| formula | space group | case | functional | remark | specific surface energy [J/m^2] |
|---|---|---|---|---|---|
| Na3Os4O12 | Im-3 | (211) surface | r2SCAN+rVV10 | - | 1.46 |
| Tl9SbTe6(101) | I4, tetragonal | - | r2SCAN+rVV10 | - | 0.32 |
| RuGa15Bi8P8(20-3) | C2, monoclinic | - | r2SCAN+rVV10 | - | 0.74 |
| YTl2(151) | Cmmm, orthorhombic | - | DFT (r2SCAN) | perhaps lowered by a distortion | 0.78 |
| Ca4LaO(BO3)3 (lanthanum calcium oxyborate) | Cm, monoclinic | (20-1) face | DFT (r2SCAN) | - | 0.71 |
| Zn2GaPN4(101) | I-4, tetragonal | - | DFT (r2SCAN) | may be polar | 2.32 |
| L10 MnIr | P4/mmm | (101) surface | DFT (r2SCAN) | - | 2.39 |
| Ta4WGeB2(103) | I4/mcm, tetragonal | - | DFT (r2SCAN) | - | 3.19 |
| La3Lu2Ga3O12 (lanthanum lutetium gallium garnet) | Ia-3d, cubic | (100) face | DFT (r2SCAN) | - | 1.40 |
| TaMo(110) | Cmmm, orthorhombic | - | r2SCAN+rVV10 | - | 3.52 |
| TaSi15B8P8(021) | C2, monoclinic | - | DFT (r2SCAN) | - | 1.55 |
| Ga3AlSb4(110) | P-43m, cubic | - | r2SCAN+rVV10 | - | 0.71 |